low-density non-crystalline InGaZnO4 (mass density 4.75 g/cm³), O atom (bonded to 3 In and 1 Zn; 2.58 Å from the defect) at an O vacancy (charge +2; the missing O was bonded to 3 In; nearest metals In at 2.2 Å, In at 2.3 Å, In at 2.6 Å, Ga at 3.3 Å and Zn at 3.7 Å) / LAK on r2SCAN geometries (remark: such values missed their lab check; a learned potential made the glass; includes a lasting rearrangement of the glass; the sign means little, as η is near 1) / ¹⁷O quadrupole coupling C_Q (eQV_zz/h) 1.83 MHz